Computed values

TmScS3 [Pnma, orthorhombic]; GGA-PBE; bulk modulus: 75 GPa
Bi2SnSe4 [R-3m, rhombohedral]; r²SCAN+rVV10; bulk modulus: 37 GPa
Eu3TlO [Pm-3m, cubic]; r2SCAN meta-GGA; bulk modulus: 50 GPa
LaB6 [Pm-3m]; r2SCAN meta-GGA; bulk modulus: 181 GPa; vs expt.: bulk modulus = 170 GPa (200 K, from elastic constants)
EuPdH2 [P4/mmm]; r2SCAN meta-GGA; bulk modulus: 80 GPa
Mg4Ni5Si3 [Amm2, orthorhombic]; r2SCAN meta-GGA; bulk modulus: 135 GPa
Pb2AlAsO6 [R3, rhombohedral]; r²SCAN+rVV10; bulk modulus: 46 GPa
VCuZn2Ga2 [P4/nmm, tetragonal]; r2SCAN meta-GGA; bulk modulus: 127 GPa
BaAg2O4 [Cmmm]; r²SCAN+rVV10; bulk modulus: 67 GPa
Mg2TiB4O [R-3m, rhombohedral]; GGA-PBE; bulk modulus: 175 GPa
Na2BeCl4 [P2_1/m, monoclinic]; GGA-PBE; bulk modulus: 18 GPa
Gd3Ir2In3Bi [P-6, hexagonal]; r2SCAN meta-GGA; bulk modulus: 93 GPa
ordered CuSe1.5S0.5 [P2_1, monoclinic]; r2SCAN meta-GGA; bulk modulus: 75 GPa
V2Re3Ru2Al3 [R-3m, rhombohedral], spin polarisation off; r2SCAN meta-GGA; bulk modulus: 256 GPa
Sc2Ni2In [Cmmm, orthorhombic]; r2SCAN meta-GGA; bulk modulus: 99 GPa
NaAsF6 [Fm-3m]; r2SCAN meta-GGA; bulk modulus: 26 GPa
OsSi2 [C2/m, monoclinic]; r2SCAN meta-GGA; bulk modulus: 219 GPa
SnS [P2_13, cubic]; r2SCAN meta-GGA; bulk modulus: 23 GPa; vs expt.: SnS (alpha): bulk modulus = 36.6 GPa
EuFe2Si2 [I4/mmm, tetragonal]; r2SCAN meta-GGA; bulk modulus: 97 GPa
HfNi4Au [F-43m, cubic]; r2SCAN meta-GGA; bulk modulus: 211 GPa
KLi2BSe3 [P2_1/m, monoclinic]; GGA-PBE; bulk modulus: 10 GPa
Sr2AgSb [Fm-3m, cubic]; r²SCAN+rVV10; bulk modulus: 38 GPa
NaRuP [P4/nmm, tetragonal]; r2SCAN meta-GGA; bulk modulus: 75 GPa
PrIr2B2 [Fddd]; GGA-PBE; bulk modulus: 191 GPa